DFT results

We ran r²SCANh on Ga15BN16 (P3m1) and found that its calculated band gap with SOC is 3.21 eV, its crystal density is 6.10 g cm⁻³ and its E_compound − E_competing phases is 72 meV atom⁻¹.
We ran DFT-r2SCAN on CuSr2O2Br (R-3m, rhombohedral) and found that its calculated direct band gap is 2.88 eV.
When Ga15ScN16 (P3m1, trigonal) is calculated with r²SCANh, the calculated band gap with SOC is 3.21 eV, the crystal density is 5.95 g cm⁻³ and the E_compound − E_competing phases is 37 meV atom⁻¹.
When a (001)-oriented AuSc2 surface (Pnma, orthorhombic) is calculated with DFT (LDA), the surface energy γ is 1.6 J/m2.
When the (101) surface of ScIn3 (I4/mmm) is calculated with r²SCAN+rVV10, the surface energy γ is 1.1 J/m2.
We ran r²SCAN+rVV10 on the (110) surface of Au2HfAl (Fm-3m) and found that its E_vac − EF is 4.7 eV.
When a (111)-oriented Heusler AlAu2Sc surface is calculated with DFT-r2SCAN, the surface energy γ is 1.2 J/m2.
We ran DFT-r2SCAN on NbSi31 (I-43m, cubic) (remark: the magnetic order is undecided) and found that its magnetic moment per atom is 0.0 μB/atom.
We ran r²SCAN+rVV10 on a (331)-oriented ZnCu2Hf surface (Fm-3m, cubic) and found that its E_vac − EF is 4.5 eV.
When Ni(Ga) in beta-gallium(III) oxide (C2/m, monoclinic) is calculated with the study of a defect (r²SCAN, against HSE06's band edges), the defect formation enthalpy at mid-gap EF under the growth conditions most favourable to the defect is 1.05 eV.
When a (10-10)-oriented Ga15InN16 surface (P3m1, trigonal) (against: water) is calculated with DD-RSH-CAM, with the vacuum from r²SCAN, the ionisation energy (DD-RSH-CAM) is 6.53 eV and the E_vac − E_CBM (DD-RSH-CAM) is 3.14 eV.
When LaGeBr (P-3m1, trigonal) is calculated with r²SCAN+rVV10, the magnetic moment per atom is 0.0 μB/atom.
When Cu26Y (Fm-3m, cubic) is calculated with DFT-PBEsol, the magnetic moment per atom is 0.0 μB/atom.
When ScAuAl (P-62c) is calculated with DFT-r2SCAN, the modulus of rigidity is 40 GPa and the modulus of elasticity is 108 GPa.
We ran r²SCAN+rVV10 on BaAlSiH (P3m1) and found that its magnetic moment per atom is 0.0 μB/atom.
We ran DFT-r2SCAN on NiMg26O27 (Fm-3m, cubic) and found that its volume per atom is 9 Å³/atom.
When AlB2-type TaB2 (P6/mmm) is calculated with DFT (LDA), the magnetic moment per atom is 0.0 μB/atom.
We ran DFT-r2SCAN on ZnMg26O27 (Fm-3m, cubic) and found that its volume per atom is 9 Å³/atom.
When YGeI (P-3m1, trigonal) is calculated with r²SCAN+rVV10, the magnetic moment per atom is 0.0 μB/atom.
We ran DFT-r2SCAN on TcSc2Li (Fm-3m, cubic) and found that its magnetic moment per atom is 0.0 μB/atom.
When LiNi2Si (Fm-3m) is calculated with DFT-r2SCAN, the magnetic moment per atom is 0.0 μB/atom.
We ran the study of a defect in HSE06 (on r²SCAN's structures) on Fe(Ga) in gallium(III) nitride (GaN) and found that its EC − ED (HSE06) is 3.12 eV, its acceptor transition level of the defect above the valence band maximum (HSE06) is 2.78 eV and its HSE06 depth of the defect's deepest level from the nearer band edge is 0.42 eV.
We ran r²SCAN+rVV10 on a (331)-oriented Heusler AlHfCu2 surface and found that its surface energy γ is 2.3 J/m2.
We ran r²SCAN+rVV10 on In2RhBa (Cmcm, orthorhombic) and found that its magnetic moment per atom is 0.0 μB/atom.